Computed values

CoCl2 adsorbed on Co/Si-terminated CoSi2(110)
functional: rev-vdW-DF2
remark: this method missed its lab check on binding energies
harmonic free energy of adsorption at 10 Pa (200 °C): -2.13 eV
harmonic free energy of adsorption at 10 Pa (300 °C): -1.86 eV
harmonic free energy of adsorption at 10 Pa (400 °C): -1.58 eV

O2 adsorbate on Si-terminated RhSi(011) with the MnP structure (lattice axes b < a < c)
functional: RPBE//rev-vdW-DF2
remark: the same calculation in rev-vdW-DF2 missed its lab check on binding energies
harmonic free energy of adsorption at 10 Pa (200 °C): -0.46 eV
harmonic free energy of adsorption at 10 Pa (300 °C): -0.22 eV
harmonic free energy of adsorption at 10 Pa (400 °C): 0.02 eV

SiH3OC(CH3)(CHC(CH3)(O)) adsorbed on Mo(111)
functional: r2SCAN+rVV10//rev-vdW-DF2
remark: the same calculation in rev-vdW-DF2 missed its lab check on binding energies; a lower, chelated state may have been missed
harmonic free energy of adsorption at 10 Pa (200 °C): -2.79 eV
harmonic free energy of adsorption at 10 Pa (300 °C): -2.48 eV
harmonic free energy of adsorption at 10 Pa (400 °C): -2.17 eV

CH3NCH2 on Ni-terminated δ-Ni2Si(100), axes b < a < c
functional: optB88-vdW//rev-vdW-DF2
remark: the same calculation in rev-vdW-DF2 missed its lab check on binding energies
harmonic free energy of adsorption at 10 Pa (200 °C): -0.26 eV
harmonic free energy of adsorption at 10 Pa (300 °C): -0.01 eV
harmonic free energy of adsorption at 10 Pa (400 °C): 0.23 eV

AlH3 adsorbed on Cu(111)
functional: optB88-vdW//rev-vdW-DF2
remark: the same calculation in rev-vdW-DF2 missed its lab check on binding energies; some starts fell apart, so it may be short-lived
harmonic free energy of adsorption at 10 Pa (200 °C): -0.49 eV
harmonic free energy of adsorption at 10 Pa (300 °C): -0.25 eV
harmonic free energy of adsorption at 10 Pa (400 °C): -0.02 eV

SiH2Br2 on tetragonal MoSi2(112) with Si termination
functional: optB88-vdW//rev-vdW-DF2
remark: the same calculation in rev-vdW-DF2 missed its lab check on binding energies
harmonic free energy of adsorption at 10 Pa (200 °C): 0.69 eV
harmonic free energy of adsorption at 10 Pa (300 °C): 0.93 eV
harmonic free energy of adsorption at 10 Pa (400 °C): 1.17 eV

Al(N(CH3)2)Cl2 adsorbed on Al-terminated γ-TiAl(110)
functional: rev-vdW-DF2
remark: this method missed its lab check on binding energies
harmonic free energy of adsorption at 10 Pa (200 °C): -1.02 eV
harmonic free energy of adsorption at 10 Pa (300 °C): -0.73 eV
harmonic free energy of adsorption at 10 Pa (400 °C): -0.45 eV

AlHI2 adsorbed on Al-terminated Al3Ta(110)
functional: optB88-vdW//rev-vdW-DF2
remark: the same calculation in rev-vdW-DF2 missed its lab check on binding energies
harmonic free energy of adsorption at 10 Pa (200 °C): -1.10 eV
harmonic free energy of adsorption at 10 Pa (300 °C): -0.82 eV
harmonic free energy of adsorption at 10 Pa (400 °C): -0.55 eV

Ti(CH3CH(CH3)O)4 adsorbed on Si-terminated C49-TiSi2(021) (axes a < c < b)
functional: optB88-vdW//rev-vdW-DF2
remark: the same calculation in rev-vdW-DF2 missed its lab check on binding energies
harmonic free energy of adsorption at 10 Pa (200 °C): -0.28 eV
harmonic free energy of adsorption at 10 Pa (300 °C): 0.07 eV
harmonic free energy of adsorption at 10 Pa (400 °C): 0.42 eV

CH3CN on the Co/Si-terminated (100) surface of CoSi
functional: optB88-vdW//rev-vdW-DF2
remark: the same calculation in rev-vdW-DF2 missed its lab check on binding energies
harmonic free energy of adsorption at 10 Pa (200 °C): -0.04 eV
harmonic free energy of adsorption at 10 Pa (300 °C): 0.20 eV
harmonic free energy of adsorption at 10 Pa (400 °C): 0.45 eV

CH3CCH on the Al/Ni-terminated (110) surface of NiAl
functional: rev-vdW-DF2
remark: this method missed its lab check on binding energies
harmonic free energy of adsorption at 10 Pa (200 °C): -0.71 eV
harmonic free energy of adsorption at 10 Pa (300 °C): -0.44 eV
harmonic free energy of adsorption at 10 Pa (400 °C): -0.18 eV

iPr-dad adsorbed on Ni/Si-terminated NiSi(111), iPr-dad: 1,4-diisopropyl-1,4-diazabutadiene
functional: rev-vdW-DF2
remark: this method missed its lab check on binding energies; the surface itself rearranges
harmonic free energy of adsorption at 10 Pa (200 °C): -1.85 eV
harmonic free energy of adsorption at 10 Pa (300 °C): -1.51 eV
harmonic free energy of adsorption at 10 Pa (400 °C): -1.18 eV

SiH3Cl on Si-terminated HfSi(210) (b < c < a setting)
functional: rev-vdW-DF2
remark: this method missed its lab check on binding energies
harmonic free energy of adsorption at 10 Pa (200 °C): -0.34 eV
harmonic free energy of adsorption at 10 Pa (300 °C): -0.08 eV
harmonic free energy of adsorption at 10 Pa (400 °C): 0.18 eV

RuO2* on Al-terminated RuAl(100)
functional: rev-vdW-DF2
remark: this method missed its lab check on binding energies
harmonic free energy of adsorption at 10 Pa (200 °C): -4.95 eV
harmonic free energy of adsorption at 10 Pa (300 °C): -4.68 eV
harmonic free energy of adsorption at 10 Pa (400 °C): -4.42 eV

cyclo[CH2CH2CH2CH2CH2CH2CHCH] on the Si termination of PtSi(011) (axis setting b < a < c)
functional: RPBE//rev-vdW-DF2
remark: the same calculation in rev-vdW-DF2 missed its lab check on binding energies
harmonic free energy of adsorption at 10 Pa (200 °C): 0.52 eV
harmonic free energy of adsorption at 10 Pa (300 °C): 0.81 eV
harmonic free energy of adsorption at 10 Pa (400 °C): 1.11 eV

Rh(EtCp)(cod) adsorbed on Rh(211), cod: 1,5-cyclooctadiene
functional: r2SCAN+rVV10//rev-vdW-DF2
remark: the same calculation in rev-vdW-DF2 missed its lab check on binding energies; some starts fell apart, so it may be short-lived; the slab's lower magnetic state isn't used
harmonic free energy of adsorption at 10 Pa (200 °C): -2.53 eV
harmonic free energy of adsorption at 10 Pa (300 °C): -2.23 eV
harmonic free energy of adsorption at 10 Pa (400 °C): -1.92 eV

CH3CH2CH2CH3 on the Al/Rh-terminated (110) surface of RhAl
functional: r2SCAN+rVV10//rev-vdW-DF2
remark: the same calculation in rev-vdW-DF2 missed its lab check on binding energies
harmonic free energy of adsorption at 10 Pa (200 °C): 0.52 eV
harmonic free energy of adsorption at 10 Pa (300 °C): 0.75 eV
harmonic free energy of adsorption at 10 Pa (400 °C): 0.98 eV

CH3CH(CH3)CH2CH(CH3)CH3/Ru(10-15)
functional: optB88-vdW//rev-vdW-DF2
remark: the same calculation in rev-vdW-DF2 missed its lab check on binding energies
harmonic free energy of adsorption at 10 Pa (200 °C): 0.13 eV
harmonic free energy of adsorption at 10 Pa (300 °C): 0.39 eV
harmonic free energy of adsorption at 10 Pa (400 °C): 0.65 eV

Si(CH3)3(N(C(CH3)(NCH(CH3)2))(CH(CH3)2)) adsorbed on Co(0001)
functional: r2SCAN+rVV10//rev-vdW-DF2
remark: the same calculation in rev-vdW-DF2 missed its lab check on binding energies
harmonic free energy of adsorption at 10 Pa (200 °C): 0.22 eV
harmonic free energy of adsorption at 10 Pa (300 °C): 0.51 eV
harmonic free energy of adsorption at 10 Pa (400 °C): 0.80 eV

Cu(P(CH3)3)(acac) adsorbed on Al-terminated θ-CuAl2(001), acac: acetylacetonate
functional: rev-vdW-DF2
remark: this method missed its lab check on binding energies; a bond is so stretched that an adsorbate may be little more than its pieces
harmonic free energy of adsorption at 10 Pa (200 °C): -2.12 eV
harmonic free energy of adsorption at 10 Pa (300 °C): -1.78 eV
harmonic free energy of adsorption at 10 Pa (400 °C): -1.45 eV

CH3CCH on the Sc/Si-terminated ScSi(010) surface (c < a < b setting)
functional: rev-vdW-DF2
remark: this method missed its lab check on binding energies
harmonic free energy of adsorption at 10 Pa (200 °C): -0.53 eV
harmonic free energy of adsorption at 10 Pa (300 °C): -0.26 eV
harmonic free energy of adsorption at 10 Pa (400 °C): 0.01 eV

C2H2 adsorbed on Ir(111)
functional: r2SCAN+rVV10//rev-vdW-DF2
remark: the same calculation in rev-vdW-DF2 missed its lab check on binding energies
harmonic free energy of adsorption at 10 Pa (200 °C): -2.10 eV
harmonic free energy of adsorption at 10 Pa (300 °C): -1.84 eV
harmonic free energy of adsorption at 10 Pa (400 °C): -1.58 eV

SiH3F adsorbed on Si-terminated Mo5Si3(110)
functional: r2SCAN+rVV10//rev-vdW-DF2
remark: the same calculation in rev-vdW-DF2 missed its lab check on binding energies
harmonic free energy of adsorption at 10 Pa (200 °C): -0.21 eV
harmonic free energy of adsorption at 10 Pa (300 °C): 0.04 eV
harmonic free energy of adsorption at 10 Pa (400 °C): 0.28 eV

CO adsorbed on Ni(111)
functional: optB88-vdW//rev-vdW-DF2
remark: the same calculation in rev-vdW-DF2 missed its lab check on binding energies
harmonic free energy of adsorption at 10 Pa (200 °C): -0.76 eV
harmonic free energy of adsorption at 10 Pa (300 °C): -0.52 eV
harmonic free energy of adsorption at 10 Pa (400 °C): -0.29 eV

CH2CCCCH2* on mixed Ru/Si-terminated RuSi(110) (CsCl structure)
functional: r2SCAN+rVV10//rev-vdW-DF2
remark: the same calculation in rev-vdW-DF2 missed its lab check on binding energies
harmonic free energy of adsorption at 10 Pa (200 °C): -1.28 eV
harmonic free energy of adsorption at 10 Pa (300 °C): -0.97 eV
harmonic free energy of adsorption at 10 Pa (400 °C): -0.67 eV

CH3CH2CH2CH3* on Al-terminated Al3Ti(110)
functional: rev-vdW-DF2
remark: this method missed its lab check on binding energies
harmonic free energy of adsorption at 10 Pa (200 °C): 0.76 eV
harmonic free energy of adsorption at 10 Pa (300 °C): 0.99 eV
harmonic free energy of adsorption at 10 Pa (400 °C): 1.20 eV

Ir(acac)3 adsorbed on Si-terminated IrSi(011) (axes b < a < c), acac: acetylacetonate
functional: optB88-vdW//rev-vdW-DF2
remark: the same calculation in rev-vdW-DF2 missed its lab check on binding energies
harmonic free energy of adsorption at 10 Pa (200 °C): -0.41 eV
harmonic free energy of adsorption at 10 Pa (300 °C): -0.05 eV
harmonic free energy of adsorption at 10 Pa (400 °C): 0.30 eV

Mo/N-terminated β-Mo2N(001) with adsorbed MoF4
functional: rev-vdW-DF2
remark: this method missed its lab check on binding energies
harmonic free energy of adsorption at 10 Pa (200 °C): -3.74 eV
harmonic free energy of adsorption at 10 Pa (300 °C): -3.41 eV
harmonic free energy of adsorption at 10 Pa (400 °C): -3.09 eV

atomic Br on W(110)
functional: r2SCAN+rVV10//rev-vdW-DF2
remark: the same calculation in rev-vdW-DF2 missed its lab check on binding energies
harmonic free energy of adsorption at 10 Pa (200 °C): -3.10 eV
harmonic free energy of adsorption at 10 Pa (300 °C): -2.90 eV
harmonic free energy of adsorption at 10 Pa (400 °C): -2.69 eV

HiPr-amd adsorbed on Al/Co-terminated CoAl(110), HiPr-amd: N,N'-diisopropylacetamidine
functional: optB88-vdW//rev-vdW-DF2
remark: the same calculation in rev-vdW-DF2 missed its lab check on binding energies; the program warned about an electronic state
harmonic free energy of adsorption at 10 Pa (200 °C): -0.02 eV
harmonic free energy of adsorption at 10 Pa (300 °C): 0.32 eV
harmonic free energy of adsorption at 10 Pa (400 °C): 0.65 eV